r2SCAN + SOC run on Zr3FeAl3Sn2 (space group P-62m, hexagonal) finished: MAE per unit volume = 0.048 MJ/m³, magnetocrystalline energy = 0.052 meV per magnetic atom
r2SCAN + SOC run on Zr3MnRu2 (space group P4/mmm, tetragonal) finished: MAE per unit volume = -0.43 MJ/m³, magnetocrystalline energy = -0.28 meV per magnetic atom
r2SCAN+rVV10 run on monoclinic Co2Al9 (101)/hexagonal WS2 (0001) finished: interface dipole potential step ΔV = -0.09 eV
HSE06 + SOC run on WNiP2 (space group P63/mmc), electrons finished: thermopower at room temperature for a doping level of 1e+18 cm⁻³ = -2 uV/K, thermopower at room temperature for a doping level of 1e+19 cm⁻³ = -2 uV/K, thermopower at room temperature for a doping level of 1e+20 cm⁻³ = -2 uV/K, thermopower at room temperature for a doping level of 1e+21 cm⁻³ = -2 uV/K
r2SCAN with HSE06 band edges run on scandium(III) sulfide (space group Fddd, orthorhombic), Gd-for-Sc substitution (Gd_Sc), 16g site at (0.12, 0.12, 0.38), under growth conditions most favorable to the defect finished: E_form at the VBM (q = 0) = 0.35 eV
r2SCAN + SOC run on gadolinium aluminate (space group R-3c, rhombohedral) finished: Gd orbital moment for magnetization along the c axis = 0.014 μB, mL(Gd) with spins along the a direction = 0.015 μB
DFT (r2SCAN) run on ScNiIr (space group Imma, orthorhombic), 193Ir Mössbauer effect finished: quadrupolar splitting for Ir = -4.12 mm/s, Vzz at the Ir nucleus = -26.4 ×10²¹ V/m², iridium electric field gradient (EFG) asymmetry parameter = 0.26
r2SCAN+rVV10 shifted to the HSE06 gap run on BaYMnSe4 (space group P-1, triclinic) finished: refractive index at 589 nm = 2.26
r2SCAN+rVV10 run on PtIn6Bi2 (space group P-62m) finished: Vzz at the Pt nucleus = 3.12 ×10²¹ V/m², platinum electric field gradient (EFG) asymmetry parameter = 0.00
r2SCAN+rVV10 with HSE06 band edges run on In7AlAs8 (space group F-43m, cubic), interstitial In (In_i), optimal growth conditions for forming the defect (remark: further charges may be stable) finished: E_form at the VBM (q = +3) = 0.76 eV, E_form at the VBM (q = +2) = 1.23 eV, E_form at the VBM (q = +1) = 1.79 eV, E_form at the VBM (q = 0) = 2.48 eV
DFT (r2SCAN) run on TmAcNpO6 (space group P-31c, trigonal) (remark: 4f levels left out) finished: formation enthalpy with spin-orbit coupling = -3.582 eV atom⁻¹
DFT (r2SCAN) run on Zr6CoPt2 (space group Amm2) finished: Vzz at the Pt nucleus = 25.5 ×10²¹ V/m², platinum electric field gradient (EFG) asymmetry parameter = 0.92
DFT (r2SCAN) run on Y5Au2Si2 (space group Cmce), 197Au Mössbauer spectrum finished: quadrupolar splitting for Au = -2.18 mm/s, Vzz at the Au nucleus = -19.8 ×10²¹ V/m², gold electric field gradient (EFG) asymmetry parameter = 0.49
DFT (r2SCAN) run on K4PtO4 (space group I4/m, tetragonal) finished: ΔE_hull = 8 meV/atom
r2SCAN with HSE06 band edges run on Mg2Ge3O8 (space group C2/m), Fe on Mg's site, in the growth that favours it most finished: formation energy with the Fermi level at midgap = -0.35 eV
r2SCAN + SOC run on PdPt4Cu (space group P4/mmm, tetragonal) finished: Pd orbital moment for magnetization along the c axis = 0.009 μB, mL(Pd) with spins along the a direction = -0.015 μB